Computed values

V5MnRu6 (space group Cmmm, #65) by HSE06 hybrid DFT (remark: not the ground state) -> net magnetic moment μ 0.65 μ_B/atom
BaPbCl4 (space group P4/mmm, #123), Ba_Pb^{0} defect, 24-atom cell by CAM-B3LYP -> theoretical max. energy gap near EF 7.495 eV, theoretical highest occupied to lowest unoccupied eigenvalue gap 7.495 eV
AlSeAt (space group C2/m, #12), At_i^{0} defect, 36-atom cell, from the pure elements by MS-B86bl (remark: doubtful: it includes the strain energy of another functional's geometry) -> defect formation energy 1.37 eV
TiNbWN3 (space group P3m1, #156) by DFT (PBEsol) -> average DOS within approximately ±0.4 eV of the Fermi level 0.296 states/eV per atom
Y3Rh9Sn3Si2 (space group P-62m, #189), V_Rh^{0} defect (12-fold site), 34-atom cell, from the pure elements by r2SCAN meta-GGA -> defect formation energy 2.29 eV
Ge4Se3Te (space group P21/m, #11) by r2SCAN+rVV10 -> length of lattice vector c 11.20 Å, volumetric mass density 5.470 g/cm^3, average nearest-neighbor distance 2.575 Å, β angle of the conventional unit cell 90.50 deg, average interlayer distance d 5.599 Å
Zr2AlN(11-20) surface (space group R-3m, #166), 8.0 Å film by DFT (PBEsol) -> E_vac − EF 3.28 eV
Au7InSn2Sb2 (space group Fmmm, #69), Ag_Au defect (6-fold site), 1 in 14 by r2SCAN meta-GGA -> average DOS within approximately ±0.4 eV of the Fermi level 0.420 states/eV per atom
Sc5GaN6 (space group C2/m) by DFT (PBEsol) -> theoretical minimum direct energy gap 1.302 eV
HfSeTe (space group Cm, #8), freestanding sheet, 1 layer by vdW-DF-cx (remark: doubtful: the gap is so narrow that the bands may be crossed or inverted) -> theoretical band gap 0.02 eV
Hf2ZrPd9 (space group P4/mmm, #123), V_Pd^{0} defect (site 2 of 4), 24-atom cell, from the pure elements by r2SCAN meta-GGA -> defect formation energy 2.38 eV
LaYGa2 (space group I4/mmm) by revTPSS -> average DOS within approximately ±0.4 eV of the Fermi level 0.546 states/eV per atom
ZrNi8Zn3 (space group P3m1, #156) by N12 -> average DOS within approximately ±0.4 eV of the Fermi level 0.968 states/eV per atom
Mg2SiO4 (space group Cmc21, #36), Na_Si defect, 1 in 6 by DFT (PBEsol) (remark: doubtful: the cell isn't fully relaxed) -> ΔE_sub 9.55 eV
GeBi4Se7 (space group P-3m1, #164), Sn_Bi defect (site 2 of 2), 1 in 12 by r2SCAN+rVV10 -> net spin magnetization integrated over the cell 1 μB, maximum local spin moment 0.188 μB
TaNiSi (space group R-3m), Al substituting for Si, 1 in 8 by HSE06 hybrid DFT -> average DOS within approximately ±0.4 eV of the Fermi level 0.385 states/eV per atom